Calculated properties

Compound; Symmetry; Case; Method; Remark; Result
Si₃N₄/Al₀.₂₅Ga₀.₇₅N (polar faces); -; "Si atom (bonded to 1 H at 1.51 Å and 3 N at 1.68 to 1.78 Å; 2.3 Å from the defect's centre; 2.1 Å into the amorphous Si3N4 from the interface at the metal face (0001) of Al0.25Ga0.75N) at interstitial H (charge +1; 1.8 Å into the amorphous Si3N4 from the interface at the metal face (0001) of Al0.25Ga0.75N) in a stack"; r2SCAN ΔSCF on HSE06 geometries; "atoms' shifts narrowly missed their lab check; one small model of the interface; includes a wider rearrangement of the stack; a bond of the stack has broken; the frozen core made Si's shifts 12% too large in test molecules"; Si 2p binding energy shift with respect to the same atom without the defect -1.33 eV
SiO₂ film on (11-20)-oriented 4H-SiC; -; "Si atom (bonded to 3 O at 1.66 to 1.70 Å and 1 Si at 2.39 Å; 1.5 Å from the defect's centre; 1.9 Å into the amorphous SiO2 from the interface) at an O vacancy (charge 0; 3.1 Å into the amorphous SiO2 from the interface) in a stack"; HSE06 ΔSCF; "atoms' shifts narrowly missed their lab check; one small model of the interface; the frozen core made Si's shifts 12% too large in test molecules"; Si 2p binding energy shift with respect to the same atom without the defect -0.61 eV
zincblende gallium(III) arsenide; #216; complex of As-site S and As-site Si, charge 0, atom: Si with 4 Ga at 2.37 to 2.39 Å, part of the defect; HSE06 ΔSCF on r2SCAN geometries; "such values missed their lab check; one k-point can split like atoms by about 0.3 eV; the frozen core may make Si's shifts 10 to 20% too large"; Si 2p core-level shift with respect to Si_Ga in the +1 charge state -2.74 eV
Si₄O₅N₂ on (001)-oriented Si; -; "Si atom (bonded to 1 H at 1.47 Å, 2 O at 1.65 to 1.67 Å and 1 N at 1.78 Å; bonded to the added H; 2.5 Å into the amorphous Si4O5N2 from the interface) at an O vacancy with added H (charge -1; 2.1 Å into the amorphous Si4O5N2 from the interface) in a stack"; HSE06 ΔSCF; "atoms' shifts narrowly missed their lab check; one small model of the interface; the frozen core made Si's shifts 12% too large in test molecules; includes this model's interface dipole"; Si 2p core-level binding-energy shift ΔEB from the average peak position inside the pristine silicon 3.07 eV
HfO2/SiO2 on Si0.75Ge0.25(001) strained to Si; -; "Si atom (bonded to 2 O at 1.61 to 1.89 Å, 1 S at 2.06 Å and 1 Si at 2.35 Å; bonded to the added S; at the Si0.75Ge0.25/SiO2 interface at the channel's upper face) at a Si dangling bond (backed by one Ge, one O and one Si) with added S (charge +1; at the Si0.75Ge0.25/SiO2 interface at the channel's upper face) in a stack"; PBEsol ΔSCF on HSE06 geometries; "atoms' shifts narrowly missed their lab check; one small model of the interface; the alloy is an ordered stand-in; the defect has rebonded away from its first site; the frozen core made Si's shifts 12% too large in test molecules"; "Si 2p XPS peak shift towards higher binding energy from the mean peak position inside defect-free Si₀.₇₅Ge₀.₂₅ 2.40 eV; initial-state contribution to the Si 2p core-level shift relative to the mean line position inside defect-free Si₀.₇₅Ge₀.₂₅ 1.96 eV; final-state contribution to the Si 2p binding-energy shift relative to the mean line inside defect-free Si₀.₇₅Ge₀.₂₅ 0.44 eV"
SiO₂ on Si(001) under 1.5% biaxial tensile strain; -; "Si atom (bonded to 2 O at 1.63 to 1.66 Å and 2 Si at 2.37 to 2.43 Å; 3.8 Å from the defect's centre; 2.1 Å into the Si from the interface) at a Si vacancy (charge 0; 2.1 Å into the Si from the interface) in a stack"; r2SCAN ΔSCF on HSE06 geometries; "atoms' shifts narrowly missed their lab check; one small model of the interface; atoms move off their sites; the frozen core made Si's shifts 12% too large in test molecules"; Si 2p binding energy shift with respect to the same atom without the defect 0.93 eV
4H-silicon carbide; -; complex of Si-site As and C on the Si site, 4H polytype, charge +1, on the Si site with 4 C at 1.88 to 1.89 Å, atom: Si with 4 C at 1.86 to 1.95 Å, 3.1 Å from the defect; PBEsol ΔSCF on r2SCAN geometries; "such values missed their lab check; the frozen core may make Si's shifts 10 to 20% too large"; "Si 2p XPS chemical shift vs. the equivalent site in the defect-free crystal 0.45 eV; Si 2p XPS chemical shift vs. the mean of all silicon sites in the defect-free crystal 0.43 eV"
HfZrO4; Pc; N on O's site next to Si on Hf's site, polar orthorhombic phase, Hf and Zr in alternate (001) planes, charge +3, on the O site with 2 Hf at 2.04 to 2.13 Å and 1 Zr at 2.17 Å, atom: Si with 4 O at 1.69 to 1.80 Å and 1 N at 1.81 Å, part of the defect; PBEsol ΔSCF on r2SCAN geometries; "such values missed their lab check; the frozen core may make Si's shifts 10 to 20% too large"; Si 2p core-level shift with respect to Si_Hf in the 0 charge state 0.22 eV
hexagonal boron nitride; -; complex of N-site O and B-site Si, at the measured lattice, charge 0, atom: Si with 2 N at 1.75 Å and 1 O at 1.91 Å, part of the defect; r2SCAN ΔSCF; "such values missed their lab check; the frozen core may make Si's shifts 10 to 20% too large"; "Si 2p core-level shift with respect to Si_B in the +1 charge state -2.59 eV; initial-state Si 2p binding-energy shift with respect to the Si_B defect with charge +1 -2.51 eV; final-state contribution to the Si 2p core-level shift relative to Si on the B site in charge state +1 -0.08 eV"
quartz-type germania; -; complex of Ge-site Al and Ge-site Si, charge -1, atom: Si with 4 O at 1.59 to 1.65 Å, part of the defect; r2SCAN ΔSCF; "such values missed their lab check; the frozen core may make Si's shifts 10 to 20% too large"; "Si 2p core-level shift with respect to Si_Ge in the 0 charge state -0.99 eV; initial-state Si 2p binding-energy shift with respect to the Si_Ge defect with charge 0 -1.04 eV; final-state contribution to the Si 2p core-level shift relative to Si on the Ge site in charge state 0 0.05 eV"
amorphous Al₂O₃ on an amorphous SiO₂ substrate; -; "Si atom (bonded to 3 O at 1.61 to 1.72 Å; 1.4 Å from the defect's centre; 6.5 Å into the amorphous SiO2 from the other interface) at an O vacancy (charge 0; 5.9 Å into the amorphous SiO2 from the interface) in a stack"; PBEsol ΔSCF on HSE06 geometries; "atoms' shifts narrowly missed their lab check; one small model of the interface; the frozen core made Si's shifts 12% too large in test molecules"; "Si 2p binding energy shift with respect to the same atom without the defect -0.85 eV; initial-state component of the Si 2p CLS vs. the same atom in the defect-free cell -0.12 eV; final-state contribution to the Si 2p core-level shift relative to the same atom without the defect -0.73 eV"
SiO2 on Si3N4; -; "Si atom (bonded to 4 N at 1.70 to 1.75 Å; 2.8 Å from the defect's centre; 6.2 Å into the amorphous Si3N4 from the other interface) at interstitial Si (charge +2; 6.8 Å into the amorphous Si3N4 from the interface) in a stack"; r2SCAN ΔSCF on HSE06 geometries; "atoms' shifts narrowly missed their lab check; one small model of the interface; includes a wider rearrangement of the stack; a bond of the stack has broken; the frozen core made Si's shifts 12% too large in test molecules; not converged with the cell's size"; silicon 2p binding energy minus its average over the interior of the amorphous Si₃N₄ lacking the defect 0.32 eV
SiO₂ on the (001) surface of Si₀.₇₅Ge₀.₂₅ constrained in plane to the silicon lattice; -; "Si atom (bonded to 1 H at 1.66 Å, 3 Si at 2.32 to 2.33 Å and 1 Ge at 2.57 Å; bonded to the added H; 8.0 Å into the Si0.75Ge0.25 from the other interface) at interstitial H (charge -1; 8.9 Å into the Si0.75Ge0.25 from the interface) in a stack"; r2SCAN ΔSCF on HSE06 geometries; "atoms' shifts narrowly missed their lab check; one small model of the interface; the alloy is an ordered stand-in; the frozen core made Si's shifts 12% too large in test molecules"; Si 2p binding energy shift with respect to the same atom without the defect -0.44 eV
pseudomorphic Si₀.₅Ge₀.₅/Si(001); -; "Si atom (bonded to 2 Si at 2.38 Å and 1 Ge at 2.56 Å; 2.0 Å from the defect's centre; 0.7 Å into the Si from the interface) at a Si vacancy (charge -1; spin moment 1 μB; 0.7 Å into the Si0.5Ge0.5 from the interface) in a stack"; HSE06 ΔSCF; "atoms' shifts narrowly missed their lab check; one small model of the interface; the mean of any spin-split line; includes a move of the unpaired electrons, which photoemission may not show; the frozen core made Si's shifts 12% too large in test molecules"; Si 2p binding energy shift with respect to the same atom without the defect -0.03 eV
SiO2 on the polar faces of GaN; -; "Si atom (bonded to 3 O at 1.60 to 1.97 Å and 1 Si at 2.39 Å; 0.9 Å from the defect's centre; 2.0 Å into the amorphous SiO2 from the interface at the N face (000-1) of GaN) at an O vacancy (charge 0; 2.7 Å into the amorphous SiO2 from the interface at the N face (000-1) of GaN) in a stack"; PBEsol ΔSCF on HSE06 geometries; "atoms' shifts narrowly missed their lab check; one small model of the interface; the frozen core made Si's shifts 12% too large in test molecules"; "Si 2p binding energy shift with respect to the same atom without the defect 0.03 eV; initial-state component of the Si 2p CLS vs. the same atom in the defect-free cell 0.31 eV; final-state contribution to the Si 2p core-level shift relative to the same atom without the defect -0.28 eV"
Si₃N₄ on (001)-oriented Si; -; "Si atom (bonded to 4 Si at 2.30 to 2.48 Å; 3.5 Å from the defect's centre; 2.6 Å into the Si from the interface) at an N dangling bond (backed by two Si) with added H (charge +2; 0.1 Å into the amorphous Si3N4 from the interface) in a stack"; HSE06 ΔSCF; "atoms' shifts narrowly missed their lab check; one small model of the interface; includes a wider rearrangement of the stack; the frozen core made Si's shifts 12% too large in test molecules"; Si 2p core-level binding-energy shift ΔEB from the average peak position inside the pristine silicon 0.75 eV
m-HfO₂(001)/a-SiO₂ heterostructure; -; "Si atom (bonded to 3 O at 1.62 to 1.64 Å and 1 Si at 2.32 Å; 1.4 Å from the defect's centre; 6.7 Å into the amorphous SiO2 from the other interface) at an O vacancy (charge 0; 6.2 Å into the amorphous SiO2 from the interface) in a stack"; PBEsol ΔSCF on HSE06 geometries; "atoms' shifts narrowly missed their lab check; one small model of the interface; the frozen core made Si's shifts 12% too large in test molecules"; "silicon 2p binding energy minus its average over the interior of the amorphous SiO₂ lacking the defect -1.01 eV; Si 2p ΔBE (initial-state part, ref. mean BE inside a-SiO₂ without the defect) -0.58 eV; ΔBE(Si 2p), final-state component, w.r.t. avg. BE inside defect-free a-SiO₂ -0.43 eV"
SiO2 on diamond(111); -; "Si atom (bonded to 4 O at 1.61 to 1.62 Å; 4.5 Å into the amorphous SiO2 from the interface) in a stack"; r2SCAN ΔSCF on HSE06 geometries; "atoms' shifts narrowly missed their lab check; one small model of the interface; the frozen core made Si's shifts 12% too large in test molecules"; Si 2p core-level shift with respect to the mean binding energy in the a-SiO₂ interior 0.00 eV
pseudomorphic Si₀.₇₅Ge₀.₂₅/Si(001); -; "Si atom (bonded to 3 Si at 2.35 to 2.40 Å; 2.1 Å from the defect's centre; 7.6 Å into the Si from the other interface) at a Si vacancy (charge -1; spin moment 1 μB; 7.5 Å into the Si from the interface) in a stack"; r2SCAN ΔSCF on HSE06 geometries; "atoms' shifts narrowly missed their lab check; one small model of the interface; the mean of any spin-split line; includes a move of the unpaired electrons, which photoemission may not show; the frozen core made Si's shifts 12% too large in test molecules; includes this model's interface dipole"; Si 2p XPS peak shift towards higher binding energy from the mean peak position inside defect-free Si₀.₇₅Ge₀.₂₅ -0.99 eV
Hf₀.₅Zr₀.₅O₂/SiO₂ gate stack on Si(001); -; "Si atom (bonded to 4 O at 1.57 to 1.71 Å; 2.6 Å from the defect's centre; 0.5 Å into the amorphous Hf0.5Zr0.5O2 from the SiO2/Hf0.5Zr0.5O2 interface nearest the channel's lower face) at an O vacancy (charge +2; 1.7 Å into the amorphous SiO2 from the SiO2/Hf0.5Zr0.5O2 interface nearest the channel's lower face) in a stack"; HSE06 ΔSCF; "atoms' shifts narrowly missed their lab check; one small model of the interface; the frozen core made Si's shifts 12% too large in test molecules; includes this model's interface dipole"; Si 2p core-level binding-energy shift ΔEB from the average peak position inside the pristine silicon 4.26 eV
HfO₂/SiO₂ gate stack on Si(001); -; "Si atom (bonded to 3 O at 1.61 to 1.62 Å and 1 Si at 2.35 Å; bonded to the added O; 0.1 Å into the Si from the Si/SiO2 interface at the channel's upper face) at interstitial O (charge 0; 1.4 Å into the amorphous SiO2 from the Si/SiO2 interface at the channel's upper face) in a stack"; r2SCAN ΔSCF on HSE06 geometries; "atoms' shifts narrowly missed their lab check; one small model of the interface; atoms move off their sites; the frozen core made Si's shifts 12% too large in test molecules"; Si 2p binding energy shift with respect to the same atom without the defect 0.47 eV
α-aluminum oxide; -; complex of O-site N and Al-site Si, charge -2, atom: Si with 1 N at 1.69 Å and 2 O at 1.76 Å, part of the defect; PBEsol ΔSCF on r2SCAN geometries; "such values missed their lab check; the frozen core may make Si's shifts 10 to 20% too large"; Si 2p core-level shift with respect to Si_Al in the +1 charge state -4.52 eV
amorphous SiO2 between TaN(001) electrodes with 4.0 more O per nm²; -; "Si atom (bonded to 3 O at 1.63 to 1.65 Å and 1 N at 1.69 Å; bonded to the added N; 2.9 Å into the amorphous SiO2 from the electrode's outer plane) at interstitial N (2.0 Å into the amorphous SiO2 from the electrode's outer plane) in a stack"; LAK ΔSCF on r2SCAN geometries; "atoms' shifts narrowly missed their lab check; one small model of the interface; atoms move off their sites; the shift's zero is unsure by a few tenths of an eV; the frozen core made Si's shifts 12% too large in test molecules"; Si 2p binding energy minus its average over sites 3 to 5.5 Å from the metal in amorphous SiO₂ without the defect -1.62 eV
wurtzite GaN; P63mc; Si on Ga's site next to Zn on Ga's site, charge 0, atom: Si with 4 N at 1.74 to 1.79 Å, part of the defect; r2SCAN ΔSCF; "such values missed their lab check; the frozen core may make Si's shifts 10 to 20% too large"; "Si 2p core-level shift with respect to Si_Ga in the +1 charge state -0.51 eV; initial-state Si 2p binding-energy shift with respect to the Si_Ga defect with charge +1 -0.52 eV; final-state contribution to the Si 2p core-level shift relative to Si on the Ga site in charge state +1 0.01 eV"